Calculated properties

formula & symmetry & case & method & result \\
\hline
O3-NaRhO₂ & - & temperature: 600, bands: hse06, doping: 21 & Boltzmann transport at a constant relaxation time (r2SCAN's bands fitted to HSE06's, with spin-orbit coupling) & Seebeck coefficient with 10²¹ holes per cm³ at 600 K from the bands alone 255 μV/K; conductivity mass with 10²¹ holes per cm³ at 600 K 5.10 mₑ; complexity factor with 10²¹ holes per cm³ at 600 K 1.8; peak power factor with holes at 600 K for 10 fs 36.0 μW/(cm K²); peak power factor with holes at 600 K for 10 fs along the best axis 49.4 μW/(cm K²); ratio of the best axis's peak power factor with holes at 600 K to the worst axis's at that doping 5.1 \\
cubic RuTe₂ & - & temperature: 600, doping: 21 & a constant relaxation time in r2SCAN with spin-orbit coupling & Seebeck coefficient with 10²¹ holes per cm³ at 600 K from the bands alone 251 μV/K \\
delafossite CuAlO₂ & R-3m & temperature: 600, bands: hse06, doping: 21 & Boltzmann transport at a constant relaxation time (r2SCAN's bands fitted to HSE06's, with spin-orbit coupling) & Seebeck coefficient with 10²¹ holes per cm³ at 600 K from the bands alone 267 μV/K; conductivity mass with 10²¹ holes per cm³ at 600 K 2.12 mₑ; complexity factor with 10²¹ holes per cm³ at 600 K 7.9; peak power factor with holes at 600 K for 10 fs 94.8 μW/(cm K²); peak power factor with holes at 600 K for 10 fs along the best axis 130.3 μW/(cm K²); ratio of the best axis's peak power factor with holes at 600 K to the worst axis's at that doping 5.3 \\
ScRhSe₃ & R3c & temperature: 600, bands: hse06, doping: 21 & Boltzmann transport at a constant relaxation time (r2SCAN's bands fitted to HSE06's, with spin-orbit coupling) & Seebeck coefficient with 10²¹ holes per cm³ at 600 K from the bands alone 91 μV/K; conductivity mass with 10²¹ holes per cm³ at 600 K 1.49 mₑ; complexity factor with 10²¹ holes per cm³ at 600 K 1.1; peak power factor with holes at 600 K for 10 fs 13.9 μW/(cm K²); peak power factor with holes at 600 K for 10 fs along the best axis 24.7 μW/(cm K²); ratio of the best axis's peak power factor with holes at 600 K to the worst axis's at that doping 2.2 \\
CsScSe₂ & R-3m & temperature: 600, bands: hse06, doping: 21 & Boltzmann transport at a constant relaxation time (r2SCAN's bands fitted to HSE06's, with spin-orbit coupling) & Seebeck coefficient with 10²¹ holes per cm³ at 600 K from the bands alone 62 μV/K; conductivity mass with 10²¹ holes per cm³ at 600 K 1.15 mₑ; complexity factor with 10²¹ holes per cm³ at 600 K 0.9; peak power factor with holes at 600 K for 10 fs 12.8 μW/(cm K²); peak power factor with holes at 600 K for 10 fs along the best axis 17.9 μW/(cm K²); ratio of the best axis's peak power factor with holes at 600 K to the worst axis's at that doping 6.9 \\
Zr₂FeNiSb₂ & I-42d & temperature: 600, bands: hse06, doping: 21 & Boltzmann transport at a constant relaxation time (r2SCAN's bands fitted to HSE06's, with spin-orbit coupling) & Seebeck coefficient with 10²¹ holes per cm³ at 600 K from the bands alone 186 μV/K; conductivity mass with 10²¹ holes per cm³ at 600 K 1.73 mₑ; complexity factor with 10²¹ holes per cm³ at 600 K 3.8; peak power factor with holes at 600 K for 10 fs 56.3 μW/(cm K²); peak power factor with holes at 600 K for 10 fs along the best axis 81.5 μW/(cm K²); ratio of the best axis's peak power factor with holes at 600 K to the worst axis's at that doping 13.6 \\
Ba₃SnTe₄ & Pmm2 & temperature: 600, bands: hse06, doping: 21 & Boltzmann transport at a constant relaxation time (r2SCAN's bands fitted to HSE06's, with spin-orbit coupling) & Seebeck coefficient with 10²¹ holes per cm³ at 600 K from the bands alone 112 μV/K; conductivity mass with 10²¹ holes per cm³ at 600 K 1.86 mₑ; complexity factor with 10²¹ holes per cm³ at 600 K 1.2; peak power factor with holes at 600 K for 10 fs 23.7 μW/(cm K²); peak power factor with holes at 600 K for 10 fs along the best axis 33.1 μW/(cm K²); ratio of the best axis's peak power factor with holes at 600 K to the worst axis's at that doping 2.8 \\
Cu₂Sc₂O₂SeS & P4mm & temperature: 600, bands: hse06, doping: 21 & Boltzmann transport at a constant relaxation time (r2SCAN's bands fitted to HSE06's, with spin-orbit coupling) & Seebeck coefficient with 10²¹ holes per cm³ at 600 K from the bands alone 155 μV/K; conductivity mass with 10²¹ holes per cm³ at 600 K 0.94 mₑ; complexity factor with 10²¹ holes per cm³ at 600 K 6.3; peak power factor with holes at 600 K for 10 fs 72.2 μW/(cm K²); peak power factor with holes at 600 K for 10 fs along the best axis 109.2 μW/(cm K²); ratio of the best axis's peak power factor with holes at 600 K to the worst axis's at that doping 67.3 \\
dimorphite (As₄S₃) & - & temperature: 600, bands: hse06, doping: 21 & Boltzmann transport at a constant relaxation time (r2SCAN's bands fitted to HSE06's, with spin-orbit coupling) & Seebeck coefficient with 10²¹ holes per cm³ at 600 K from the bands alone 109 μV/K; conductivity mass with 10²¹ holes per cm³ at 600 K 2.10 mₑ; complexity factor with 10²¹ holes per cm³ at 600 K 0.9; peak power factor with holes at 600 K for 10 fs 17.8 μW/(cm K²); peak power factor with holes at 600 K for 10 fs along the best axis 30.9 μW/(cm K²); ratio of the best axis's peak power factor with holes at 600 K to the worst axis's at that doping 8.9 \\
Ca₂ReAgH₆ & Fm-3m & temperature: 600, bands: hse06, doping: 21 & Boltzmann transport at a constant relaxation time (r2SCAN's bands fitted to HSE06's, without spin-orbit coupling) & Seebeck coefficient with 10²¹ holes per cm³ at 600 K from the bands alone 271 μV/K; conductivity mass with 10²¹ holes per cm³ at 600 K 3.79 mₑ; complexity factor with 10²¹ holes per cm³ at 600 K 3.5; peak power factor with holes at 600 K for 10 fs 54.7 μW/(cm K²); peak power factor with holes at 600 K for 10 fs along the best axis 54.7 μW/(cm K²); ratio of the best axis's peak power factor with holes at 600 K to the worst axis's at that doping 1.0 \\
CaTe₂ & Pa-3 & temperature: 600, bands: hse06, doping: 21 & Boltzmann transport at a constant relaxation time (r2SCAN's bands fitted to HSE06's, with spin-orbit coupling) & Seebeck coefficient with 10²¹ holes per cm³ at 600 K from the bands alone 169 μV/K; conductivity mass with 10²¹ holes per cm³ at 600 K 5.04 mₑ; complexity factor with 10²¹ holes per cm³ at 600 K 0.6; peak power factor with holes at 600 K for 10 fs 16.4 μW/(cm K²); peak power factor with holes at 600 K for 10 fs along the best axis 16.4 μW/(cm K²); ratio of the best axis's peak power factor with holes at 600 K to the worst axis's at that doping 1.0 \\
KZr₂SbSe₆ & P-31m & temperature: 600, bands: hse06, doping: 21 & Boltzmann transport at a constant relaxation time (r2SCAN's bands fitted to HSE06's, with spin-orbit coupling) & Seebeck coefficient with 10²¹ holes per cm³ at 600 K from the bands alone 95 μV/K; conductivity mass with 10²¹ holes per cm³ at 600 K 1.05 mₑ; complexity factor with 10²¹ holes per cm³ at 600 K 2.1; peak power factor with holes at 600 K for 10 fs 36.5 μW/(cm K²); peak power factor with holes at 600 K for 10 fs along the best axis 54.7 μW/(cm K²); ratio of the best axis's peak power factor with holes at 600 K to the worst axis's at that doping 93.8 \\
ordered Sr₀.₅Ca₀.₅O & R-3m & temperature: 600, bands: hse06, doping: 21 & Boltzmann transport at a constant relaxation time (r2SCAN's bands fitted to HSE06's, with spin-orbit coupling) & Seebeck coefficient with 10²¹ holes per cm³ at 600 K from the bands alone 208 μV/K; conductivity mass with 10²¹ holes per cm³ at 600 K 1.69 mₑ; complexity factor with 10²¹ holes per cm³ at 600 K 5.3; peak power factor with holes at 600 K for 10 fs 71.8 μW/(cm K²); peak power factor with holes at 600 K for 10 fs along the best axis 71.8 μW/(cm K²); ratio of the best axis's peak power factor with holes at 600 K to the worst axis's at that doping 1.0 \\
pyrite-type MgTe₂ & - & temperature: 600, bands: hse06, doping: 21 & Boltzmann transport at a constant relaxation time (r2SCAN's bands fitted to HSE06's, without spin-orbit coupling) & Seebeck coefficient with 10²¹ holes per cm³ at 600 K from the bands alone 95 μV/K; conductivity mass with 10²¹ holes per cm³ at 600 K 0.63 mₑ; complexity factor with 10²¹ holes per cm³ at 600 K 4.4; peak power factor with holes at 600 K for 10 fs 51.9 μW/(cm K²); peak power factor with holes at 600 K for 10 fs along the best axis 51.9 μW/(cm K²); ratio of the best axis's peak power factor with holes at 600 K to the worst axis's at that doping 1.0 \\
Cs3RbAuCl3 & Pm-3m & temperature: 600, bands: hse06, doping: 21 & Boltzmann transport at a constant relaxation time (r2SCAN's bands fitted to HSE06's, with spin-orbit coupling) & Seebeck coefficient with 10²¹ holes per cm³ at 600 K from the bands alone 49 μV/K; conductivity mass with 10²¹ holes per cm³ at 600 K 1.03 mₑ; complexity factor with 10²¹ holes per cm³ at 600 K 0.7; peak power factor with holes at 600 K for 10 fs 7.6 μW/(cm K²); peak power factor with holes at 600 K for 10 fs along the best axis 7.6 μW/(cm K²); ratio of the best axis's peak power factor with holes at 600 K to the worst axis's at that doping 1.0 \\